Computed values

CaIn<sub>2</sub>Ge<sub>2</sub> (P-3m1, No. 164)
functional: HSE06 hybrid DFT
theoretical E<sub>g</sub>: 0.00 eV

MgIrO<sub>4</sub> (0 0 1) surface (P2<sub>1</sub>/c, No. 14), 5.0 Å film
functional: r2SCAN meta-GGA
theoretical E<sub>g</sub>: 0.00 eV